Computed values

| compound | symmetry | case | method | result |
|---|---|---|---|---|
| Ge10Sn3SiC2 | Cm | +2.4% uniaxial strain along [010] | r²SCAN | longest Si–neighbour distance in the first coordination sphere 2.022 Å; strain averaged over the two transverse directions -0.543 % |
| Ge3Si3C2 | Pmm2 | - | r²SCAN | longest Si–neighbour distance in the first coordination sphere 2.317 Å |
| C2Cl16Si6 | P-1 | P = 4.5 GPa | HSE06+D3 | longest Si–neighbour distance in the first coordination sphere 2.013 Å; dilatation ΔV/V -21.24 % |
| orthorhombic antiperovskite Ca3SiO | Pnma | P = 3 GPa | HSE | longest Si–neighbour distance in the first coordination sphere 3.498 Å; dilatation ΔV/V -4.242 % |
| ZrNiSi3 | Cmmm | - | r²SCAN | longest Si–neighbour distance in the first coordination sphere 2.350 Å |
| Sn2Si4GeC | Pm | P = 4.5 GPa | r²SCAN | longest Si–neighbour distance in the first coordination sphere 2.586 Å; dilatation ΔV/V -4.789 % |
| Rb2Si2Se5 | C2/c | -1.2% biaxial strain in the (001) plane | r²SCAN | longest Si–neighbour distance in the first coordination sphere 2.319 Å; perpendicular strain ε_⊥ along the (001) normal 0.616 % |
| LaRhSi2 | Cmcm | under uniaxial strain of +2% in the [010] direction | r²SCAN | longest Si–neighbour distance in the first coordination sphere 2.503 Å; strain averaged over the two transverse directions -0.656 % |